Simulation summary

When the intermediate in the aqueous cleavage of the Ga-N bond of GaCl2(H2O)-NHGa(OH)2(H2O) (a cluster model of GaN) by HF (3 further explicit waters, etchant at 1 mol/L, a path on which the metal first binds the new group; at this point: with the bond whole and a new group other than water on the metal) is calculated with ωB97M-V/SMD//B3LYP-D4, the Wiberg bond order between the central Ga and the leaving N is 0.56, the IAO charge on the central Ga atom is 1.10 e, the leaving-nitrogen IAO charge is -0.95 e and the WBI(Ga–F, new bond) is 0.53.